Calculated properties

1. ordered GdP0.75Sb0.25 (space group Cmmm, #65): DFT-PBEsol magnetic moment 3.5 μB per atom
2. SnGe4 (space group R3m): PBEsol+SOC density of states within about 0.2 eV of the Fermi level 0.056 states/eV per atom
3. In4N3As (space group P3m1): BEEF-vdW volume 19 Å³ per atom
4. TiTa2Mo (space group Fm-3m): DFT-PBEsol volume 17 Å³ per atom
5. AlInBSb3 (space group Cm, #8): PET-MAD-S 1.6 (machine-learned potential) lowest optical phonon at the zone centre (negative if imaginary) 58.42 cm⁻¹
6. Al2RuNi (space group I-4m2, #119): MACE-MPA-0 (machine-learned potential) formation energy -0.5 eV per atom
7. YKSSe (space group R3m, #160): DFT-HSE06 density 3.613 g/cm³, mean distance to the nearest neighbour 2.913 Å, lattice constant a 4.114 Å, lattice constant c 22.48 Å, mean distance from the K site to its 6 nearest neighbours 3.254 Å
8. FeSc5Se6 (space group P-31m, #162): DFT-PBEsol (remark: not the ground state) magnetic moment 0.2 μB per atom
9. Zn3CdMg2S6 (space group P3m1, #156): DFT (LDA) (remark: doubtful) hole mass (harmonic mean over directions) 0.619 m_e
10. ordered Sn0.6Si0.3Ge0.1 (space group R3m, #160), 6 GPa: DFT-HSE06 theoretical band gap 0.3 eV
11. Al2AgAu (space group P4/mmm, #123): DFT-PBEsol (remark: doubtful) mean Fermi velocity 9.693 10⁵ m/s
12. Ge2RuNbO6 (space group R3, #146): DFT-r2SCAN magnetic moment 0.1 μB per atom
13. Ag2ZnSiS4 (space group I-4): DFT-HSE06 volume 21 Å³ per atom
14. Zn6ScMg2 (space group P6/mmm, #191), fixed Mg2TiZn6 cell: DFT-r2SCAN resistivity from phonons at 300 K (in the basal plane) 21.42 μΩ cm, resistivity from phonons at 300 K (along c) 18.16 μΩ cm, electron-phonon coupling constant λ 0.596, electrons' mean free path at 300 K 5.742 nm
15. Be4Se3O (space group P-43m, #215), +2% [110] uniaxial strain: TASK theoretical smallest direct gap 2.932 eV
16. ordered Sn0.5Ge0.5O2 (space group I-4m2, #119), -0.8% (001) biaxial strain: DFT-PBEsol volume 12 Å³ per atom
17. TiPH (space group F-43m): DFT-HSE06 volume 14 Å³ per atom
18. TlRbI2 (space group R3m, #160): DFT-r2SCAN formation energy -1.3 eV per atom
19. PdNiV4 (space group Cmmm, #65): DFT-r2SCAN (remark: without LO-TO splitting) highest zone-center phonon 310 cm⁻¹
20. ZnHgMgTe3 (space group Cm, #8): DFT-r2SCAN (remark: without LO-TO splitting) highest zone-center phonon 255 cm⁻¹
21. Sn3Ge3SeSTe4 (space group Cm, #8): DFT-r2SCAN elastic Debye temperature 196.8 K
22. Ga2PAs (space group R-3m): DFT-r2SCAN lattice constant a 3.926 Å, lattice constant c 39.05 Å, density 4.690 g/cm³, mean distance to the nearest neighbour 2.377 Å
23. WPd2Ag (space group P4/mmm), +1.5% biaxial strain in the (001) plane: DFT (LDA) density of states within about 0.2 eV of the Fermi level 0.463 states/eV per atom, mean Fermi velocity 5.529 10⁵ m/s
24. Au2Ge2BiSb (space group Pm, #6), -1% [001] uniaxial strain: DFT-PBEsol (remark: doubtful: the k-mesh, or the interpolation on it, may be too coarse) energy relative to the unstrained cell 0.172 meV/atom, uniaxial stress, positive in tension -0.507 GPa
25. NiO2 (nickel dioxide) (space group P63mc, #186), (0001) biaxial strain, ε∥ = +1.5%, ε⊥ = 0: HSE06+D3 (remark: without LO-TO splitting) highest zone-center phonon 700 cm⁻¹
26. Au2ScMgSi2 (space group P-6m2, #187): DFT-HSE06 formation energy -0.6 eV per atom
27. ordered Ga0.2Al0.8Sb (space group I-4, #82): MN15-L hole mass (harmonic mean over directions) 0.212 m_e
28. AlCdNO (space group Pmc21, #26): DFT-PBEsol volume 13 Å³ per atom
29. FeMn2Si (space group P4/mmm, #123): DFT-PBEsol (remark: without LO-TO splitting) highest zone-center phonon 397 cm⁻¹
30. BaGe2Te3 (space group P-3m1, #164): DFT-r2SCAN lowest optical phonon at the zone centre (negative if imaginary) -74.24 cm⁻¹
31. Co4AlTa (space group F-43m, #216): PBEsol+DMFT largest lasting moment of a d shell in the paramagnet 0.232 μB, largest instantaneous moment of a d shell 1.452 μB, mass enhancement of the quasiparticles 1.444
32. Sn3Si5GeC3 (space group Cm, #8), -3% (001) biaxial strain: HISS+SOC theoretical band gap 0.4 eV